| Formula | Space group | Functional | Remark | Result |
|---|---|---|---|---|
| MgNi₃In₂ | Cmmm | r2SCAN meta-GGA | - | ρλ product along the least favorable axis 9.59 ×10⁻¹⁶ Ω m² |
| NbCoP | P2₁/m | r2SCAN meta-GGA | - | volume per atom 12.7 Å^3/atom |
| Ga₆GeTe₁₀ | C2 | r2SCAN+rVV10 | - | theoretical smallest direct gap including spin–orbit coupling (SOC) 1.00 eV |
| InGa₁₂Al₆ | R3̄m | r2SCAN meta-GGA | metallic, and in good metals electrons carry most of the heat | bulk/shear modulus ratio 3.17; compressional wave velocity 4.11 km s⁻¹; transverse sound velocity 1.94 km s⁻¹; mean acoustic wave velocity 2.18 km s⁻¹; θ_Debye 245 K; theoretical minimum κL 0.63 W m-1 K-1 |
| V₄GaSnC₂ | P6̄m2 | r2SCAN meta-GGA | - | orbital-resolved DOS at EF for V 3d (eV⁻¹ per V atom) 1.01; orbital-resolved DOS at EF for Ga 4s (eV⁻¹ per Ga atom) 0.021; orbital-resolved DOS at EF for Ga 4p (eV⁻¹ per Ga atom) 0.13; orbital-resolved DOS at EF for Sn 5s (eV⁻¹ per Sn atom) 0.066; orbital-resolved DOS at EF for Sn 5p (eV⁻¹ per Sn atom) 0.17; orbital-resolved DOS at EF for C 2p (eV⁻¹ per C atom) 0.067 |
| Ba(BF₄)F | Pmn2₁ | r2SCAN meta-GGA | - | effective mass of holes in the c direction 10 m0; effective mass of holes in the a direction 14 m0 |
| Nb₃Mo₁₃ | Pm3̄m | r2SCAN meta-GGA | - | reflectivity for light of wavelength 450 nm 60 %; reflectivity for light of wavelength 550 nm 59 %; reflectivity for light of wavelength 633 nm 60 %; reflectivity for light of wavelength 650 nm 61 % |
| YSn₃Se₆ | P2₁/m | r2SCAN+rVV10 | - | volume per atom 26.0 Å^3/atom |
| Ca₂NiO₄ | I4/mmm | r2SCAN+U | - | reflectivity for light of wavelength 450 nm 22 %; reflectivity for light of wavelength 550 nm 24 %; reflectivity for light of wavelength 633 nm 15 %; reflectivity for light of wavelength 650 nm 15 % |
| Li2SrHfCl8 | P-1 | r2SCAN+rVV10 | - | E above hull 65 meV per atom; E_coh per atom 4.17 eV atom⁻¹; volumetric mass density 3.03 g/cm³; E_form (SOC) -2.303 eV atom⁻¹ |
| potassium manganese(II) phosphate | P1̄ | r2SCAN+U | - | bulk/shear modulus ratio 1.90; compressional wave velocity 4.33 km s⁻¹; transverse sound velocity 2.41 km s⁻¹; mean acoustic wave velocity 2.68 km s⁻¹; θ_Debye 324 K; theoretical minimum κL 0.84 W m-1 K-1 |
| Pd₅AgS | P4/mmm | r2SCAN meta-GGA | - | avg. Bader vol. (Pd) 15.9 Å3; avg. Bader vol. (Ag) 15.3 Å3; avg. Bader vol. (S) 13.4 Å3 |
| MoTe₂O₇ | P2₁/c | r2SCAN meta-GGA | - | elastic stiffness C46 2.3 GPa |
| NiPt₂F₈ | C2/m | r2SCAN+U | - | modulus of rigidity 23.3 GPa; elastic modulus (E) 62.2 GPa; Poisson's ratio 0.33; volumetric mass density 7.17 g/cm³; bulk modulus B 56.7 GPa; A^U 4.5 |
| TaAl₅ | P6₃22 | r2SCAN meta-GGA | - | wavelength of the reflectance dip 600 nm; reflectance at the dip minimum 54 % |
| Ba₂MgNbO₆ | Fm3̄m | r2SCAN meta-GGA | - | maximum oxygen nuclear quadrupole resonance (NQR) frequency 0.382 MHz |
| HfNbSb | I4/mmm | r2SCAN meta-GGA | - | volume per atom 20.9 Å^3/atom |
| AgIrI4 | C2/m | r2SCAN+rVV10 | - | volume per atom 30.9 Å^3/atom |
| W₃Te₂Se₄ | P3m1 | r2SCAN+rVV10 | - | CBM effective mass 0.48 m0 |
| YCu₅Al | Pnma | r2SCAN meta-GGA | - | volume per atom 14.3 Å^3/atom |
| C₂₀H₂₆Cl₆N₆O₄Pu | P1̄ | HSE06 hybrid DFT | - | theoretical minimum vertical gap between the valence and conduction bands 2.71 eV; theoretical SOC-corrected band gap 2.34 eV; theoretical smallest direct gap including spin–orbit coupling (SOC) 2.34 eV |
| Mn₂Ga₂Sn | C2/m | r2SCAN meta-GGA | - | largest sphere-integrated spin magnetic moment 3.37 μ_B |
| Rb₂PuAs₂O₆ | P3̄m1 | r2SCAN+U | - | volume per atom 20.7 Å^3/atom |
| LaRh₃Sb | Cmcm | r2SCAN meta-GGA | - | perceptual lightness L* 78; color coordinate a* 1; b* (CIELAB color) 0.00; colour coordinate C* (CIELAB) 1 |